Computed values

| compound | symmetry | case | theory | result |
|---|---|---|---|---|
| SiTi | - | thin film exposing the (110) face, ≈7 Å thick, Si → Ge substitution at the outermost Si sites | LDA | D(E) averaged from about 0.2 eV below to about 0.2 eV above EF 0.879 states/eV per atom |
| PbSn2C3 | P3m1 | Al substituting for Sn (site 2 of 2), 1 in 8 | PBEsol | substitution energy -0.53 eV |